First-principles data

G0W0@r²SCAN gives the cesium tantalum molybdenum oxide CsTaMoO$_{6}$ (Ima2) a calculated G0W0 band gap to which the spectrum is shifted of 4.38 eV and a calculated E$_{g}$ (G0W0) of 4.38 eV.